DFT results

With r2SCAN+rVV10, we obtain for a Pca2_1 HfO2 (101) slab in vacuum (8 cation layers) (P ∥ c, 1 × (O → 2 Cl) per face, 36 Å² cell) (remark: not checked against measurements; it may have no barrier to the lower form; only metastable) an effective coordination number (ECN) in cation layer 1, counting from the positively polarised face of 5.5, an effective coordination number (ECN) in cation layer 2, counting from the positively polarised face of 6.0, an effective coordination number (ECN) in cation layer 3, counting from the positively polarised face of 6.6, an effective coordination number (ECN) in cation layer 4, counting from the positively polarised face of 6.3, an effective coordination number (ECN) in cation layer 5, counting from the positively polarised face of 6.3 and an effective coordination number (ECN) in cation layer 6, counting from the positively polarised face of 6.5.

Calculations on a Pca2_1 ZrO2 (011) slab in vacuum (10 cation layers) (polar axis ∥ c, adsorbate-free) with r2SCAN+rVV10 (remark: not checked against measurements; it may have no barrier to the lower form; only metastable) yield an effective coordination number (ECN) in cation layer 1, counting from the positively polarised face of 4.5, an effective coordination number (ECN) in cation layer 2, counting from the positively polarised face of 6.3, an effective coordination number (ECN) in cation layer 3, counting from the positively polarised face of 6.6, an effective coordination number (ECN) in cation layer 4, counting from the positively polarised face of 6.5, an effective coordination number (ECN) in cation layer 5, counting from the positively polarised face of 6.4 and an effective coordination number (ECN) in cation layer 6, counting from the positively polarised face of 6.4.